Calculations on a neutral indium monovacancy in Au9CuIn2 in P4/mmm, #123 (24-atom host supercell) with r2SCAN meta-GGA yield a DOS within ~0.4 eV of EF of 0.294 states/eV per atom.

With HSE06 hybrid DFT, we obtain for an yttrium substitutional (14-fold site) in beta-W (substituted fraction x = 1/32) a DOS within ~0.4 eV of EF of 0.356 states/eV per atom.

Calculations on GeAs5 in C2/m, #12 with HSE06 hybrid DFT yield a DOS within ~0.4 eV of EF of 0.354 states/eV per atom.

Calculations on a neutral Co vacancy (14-fold site) in TiFe2Co5 in I4/mmm (32-atom cell) with r2SCAN meta-GGA (remark: doubtful) yield a DOS within ~0.4 eV of EF of 0.614 states/eV per atom, an electron spin polarization in an energy window around EF of -13.28 %, a cell spin magnetic moment of 50.46 μ_B and a largest atomic spin magnetic moment of 3.057 μ_B.

With SOGGA11, we obtain for Ba4Sn2Bi5 in P-1, #2 a DOS within ~0.4 eV of EF of 0.477 states/eV per atom.

With GGA-PBEsol, we obtain for Ca3Au4Ge2 in C2/m, #12 a DOS within ~0.4 eV of EF of 0.430 states/eV per atom.

With rev-vdW-DF2, we obtain for ZrTiS2Se2 in P2/m a DOS within ~0.4 eV of EF of 0.223 states/eV per atom.

With HSE12s, we obtain for HfZr2Ga2 in P4/mbm, #127 a DOS within ~0.4 eV of EF of 0.869 states/eV per atom.